When Ga2AlB2As5 (space group R3m) is calculated with DFT (PBEsol), the C44 is 45.85 GPa, the ν_VRH is 0.241, the HV (empirical estimate) is 8.161 GPa, the isotropic aggregate VP is 5.660 km s⁻¹, the vt (polycrystal) is 3.307 km s⁻¹ and the θD from elastic constants is 409.9 K.
We ran MACE-MPA-0 (machine-learned potential) on Ta3Ru4Al (space group P4/mmm) and found that its C44 is 80.90 GPa, its ν_VRH is 0.384, its isotropic aggregate VP is 4.927 km s⁻¹, its vt (polycrystal) is 2.136 km s⁻¹ and its θD from elastic constants is 289.5 K.